Calculated properties

Calculations on Cr3Co6InGa2 in Immm with GGA-PBEsol yield a DOS within ~0.4 eV of E_F of 1.021 states/eV per atom, an electron spin polarization in an energy window around E_F of 75.86 %, a G_Hill of 76.94 GPa, an aggregate Young's modulus Y (VRH) of 206.3 GPa, a highest Gamma-point phonon wavenumber of the calculated cell of 275.9 1/cm and a maximum atom-resolved spin moment of 1.634 μB.

Calculations on GaIn2Sc3 in P4/mmm with r²SCAN yield a DOS within ~0.4 eV of E_F of 0.769 states/eV per atom and a highest Gamma-point phonon wavenumber of the calculated cell of 263.3 1/cm.

With GGA-PBEsol, we obtain for Sn2CP4 in Aea2 a DOS within ~0.4 eV of E_F of 0.238 states/eV per atom, a G_Hill of 8.78 GPa, an aggregate Young's modulus Y (VRH) of 23.27 GPa, an isotropic Poisson ratio (VRH) of 0.325, a longitudinal sound velocity v_l (polycrystalline) of 3.007 km s⁻¹ and a transverse sound velocity v_t of the polycrystalline aggregate of 1.533 km s⁻¹.

With HSE, we obtain for CrCu8W in P2/m a DOS within ~0.4 eV of E_F of 0.385 states/eV per atom and a highest Gamma-point phonon wavenumber of the calculated cell of 245.7 1/cm.

Calculations on In5N2PAs2 in Imm2 with r²SCAN yield a DOS within ~0.4 eV of E_F of 0.035 states/eV per atom.

With GGA-PBEsol, we obtain for AlGa3Ge4Pt4 in P-43m a DOS within ~0.4 eV of E_F of 0.312 states/eV per atom.

With HSE, we obtain for Rh3Ta in R-3m a DOS within ~0.4 eV of E_F of 0.362 states/eV per atom.

Calculations on Al6IrPt4Rh in I4/mmm with r²SCAN yield a DOS within ~0.4 eV of E_F of 0.288 states/eV per atom.

Calculations on Co3Ir in P-6m2 with HSE (remark: doubtful: the cells may be in different spin or electronic states, so their differences needn't come from the stated change) yield a DOS within ~0.4 eV of E_F of 0.401 states/eV per atom, an electron spin polarization in an energy window around E_F of -21.85 % and a maximum atom-resolved spin moment of 2.299 μB.

Calculations on AgCo2Zr2 in C2/m with SOGGA yield a DOS within ~0.4 eV of E_F of 0.925 states/eV per atom and a maximum atom-resolved spin moment of 0.000 μB.

With PBEsol+SOC, we obtain for Co2Ge2NiPt in Pmm2 a DOS within ~0.4 eV of E_F of 0.962 states/eV per atom, a maximum atom-resolved spin moment of 0.891 μB and a maximum absolute m_orb over all atomic sites of 0.102 μB.

Calculations on AuTa4 in I4/m with r²SCAN yield a DOS within ~0.4 eV of E_F of 0.816 states/eV per atom.